Simulation summary

[HSE06-D3(BJ)//r2SCAN+rVV10 with a ωB97M-V cluster correction] α-cristobalite SiO₂(101) at a hydroxyl coverage of 4.9 nm⁻² (one OH per silanol Si), reaction O-AlMe2* + AcOH → O-AlMe(OAc)* + CH4 (co-reactant's ligand exchange; following O-H* + AlMe3 → O-AlMe2* + CH4; the grafted Al is bonded to one O and one OH of the surface), 1.63 nm² supercell (remark: not checked against measurements; includes a rearrangement of the surface): E_ads before reaction (negative = bound) = -0.97 eV
[RPBE on r2SCAN geometries] scandium trialuminide (Al₃Sc) (Pm3̄m), Hf diffusion via vacancies, begun from Hf on an Al site and an Al vacancy, lowest pair configuration with Hf relocated to an Sc site (remark: the same calculation in r2SCAN missed its lab check; an upper bound): diffusion activation energy at constant vacancy concentration = 0.96 eV
[HSE06 ΔSCF on r2SCAN+rVV10 geometries] amine-functionalized monoclinic HfO₂(001) bearing 3.8 bridging NH₂ and 3.8 bridging OH groups per square nanometer, surface O atom (bonded to H and 2 Hf; donating an H bond to O; 0.4 Å below the adsorbate-free surface's top heavy atom) beside reacted ClF3 (split into ClF (with no bond to the surface) and 2 × F (on Hf)), adsorbate coverage of 0.95 per nm² (remark: its lab check passed, but had no case like this; the surface is metastable, as it has a lower form; other products may be lower): binding energy E_b of the oxygen 1s level with respect to the vacuum level of the surface without adsorbates (calibrated to one measured line) = 535.92 eV, ΔBE(O 1s) vs. the substrate peak = 1.22 eV
[RPBE//r2SCAN+rVV10] bare Cu2O(111), reaction Si2Cl6 → SiCl3* + SiCl3* (dissociative adsorption; SiCl3 = trichlorosilyl), 1.24 nm² supercell (remark: not checked against measurements; other bonds change too): relative energy of the product (non-interacting reactants taken as zero) = -0.85 eV